| formula | space group | functional | ΔE_mix vs. Cm Cd3HgZn2Te6 and Cm Cd3HgZn2Se6 [meV atom⁻¹] |
|---|---|---|---|
| Cd3HgZn2Te3Se3 | Cm, No. 8 | optPBE-vdW | 9.391 |
| Cd3HgZn2TeSe5 | Cm, No. 8 | LDA | 8.036 |